Calculated properties

Calculations on alpha-krypton difluoride with r2SCAN+rVV10 shifted to the HSE06 gap yield a static index of refraction (electronic only) of 1.75, an electronic dielectric constant of 3.07, a RI at 589 nm of 1.79, a double refraction at long wavelengths of 0.897, an optical anisotropy Δn (589 nm) of 0.977 and an E_onset (direct absorption, α = 1/μm) of 5.49 eV.
With r2SCAN+rVV10 shifted to the HSE06 gap, we obtain for rhombohedral C15H24Cl2FeN24O8 (R3) a static index of refraction (electronic only) of 1.69, an electronic dielectric constant of 2.87, a RI at 589 nm of 1.72, a double refraction at long wavelengths of 0.008, an optical anisotropy Δn (589 nm) of 0.005 and a constringence of 35.